DFT results

r2SCAN+U predicts that the (110) surface of tantalum vanadium oxide TaVO4 (No. 12) (outermost layer O, subsurface O and V) has a directionally averaged tensile surface stress of 2.0 N/m.
DFT-r2SCAN gives the (001) surface of Sr-Rh-Ga compound SrRhGa (No. 129) (outermost layer Sr, subsurface Ga) a directionally averaged tensile surface stress of 0.5 N/m.
DFT-r2SCAN gives the (211) surface of W3Al (Pm-3n) (ending in W over WAl) a directionally averaged tensile surface stress of 3.5 N/m.
DFT-r2SCAN predicts that the (110) surface of Cd3ZnO4 (Pmn21) (ending in ZnO over CdO) has a directionally averaged tensile surface stress of -0.6 N/m.
DFT-r2SCAN gives the (100) surface of titanium tantalum oxide TiTaO4 (No. 65) (outermost layer O, subsurface TiTaO2) a directionally averaged tensile surface stress of 3.9 N/m.
r2SCAN+rVV10 gives the (10-1) surface of Bi3AsSe3 (P21/m) (ending in half a plane of Bi over Se, half a plane of As, half a plane of Bi and Bi) a directionally averaged tensile surface stress of 0.5 N/m.
DFT-r2SCAN predicts that the (100) surface of K2PO3F (Pnma) (ending in K over F) has a directionally averaged tensile surface stress of 0.0 N/m.
DFT-r2SCAN gives the (10-12) surface of calcium copper phosphide CaCuP (No. 194) (outermost layer CuP, subsurface 2 Ca) a directionally averaged tensile surface stress of 0.0 N/m.